Simulation summary

When a surface Ir atom (bonded to 9 Ir, and to As of the adsorbate; 0.1 Å above the adsorbate-free surface's top heavy atom) beside reacted AsH3 (split into As (on Ir) and 3 × H (on Ir)) on clean Ir(111) surface (surface coverage 0.98 nm⁻²) is calculated with RPBE ΔSCF on r2SCAN+rVV10 geometries (remark: its lab check passed, but had no case like this; other products may be lower), the Ir 4f7/2 core-level binding energy (CLBE, Fermi-level reference, aligned to one measured peak) is 60.45 eV and the Ir 4f7/2 binding energy shift relative to the substrate peak is -0.35 eV.